Calculated properties

Formula & Case & Functional & Remark & Desorption energy of the etch product [eV] \\
\hline
(110) CuCl & reaction Cu(py)* + Cl* → Cu vacancy + CuCl(py)(g) (py = pyridine) at a top Cu atom (originally bonded to 3 Cl), 1.60 nm² cell & HSE06-D3(BJ)//r2SCAN+rVV10 & not checked against measurements; the whole slab distorted, so it may not be the real surface & 2.22 \\
β-ZrF4(100) with one ZrF4 adunit & reaction Zr(OiPr)* + 3 F* → ZrF3(OiPr)(g) at the added Zr atom (originally bonded to 6 F), 1.54 nm² cell & HSE06-D3(BJ)//r2SCAN+rVV10 & not checked against measurements & 1.91 \\
(100) facet of δ-ZnCl2 & reaction Zn(OH)* + Cl* → Zn vacancy + ZnCl(OH)(g) at a top Zn atom (originally bonded to 4 Cl), 1.82 nm² cell & HSE06-D3(BJ)//r2SCAN+rVV10 & not checked against measurements & 3.15 \\
pristine Cu2O(111) surface & reaction CuCl(NH3)2* + H* (on O) → Cu vacancy holding 1 H + CuCl(NH3)2(g) at a top Cu atom (originally bonded to 1 O), 1.24 nm² cell & HSE06-D3(BJ)//r2SCAN+rVV10 & not checked against measurements; a state may be metastable; another spin state is close in energy; its electronic state is in doubt & 3.40 \\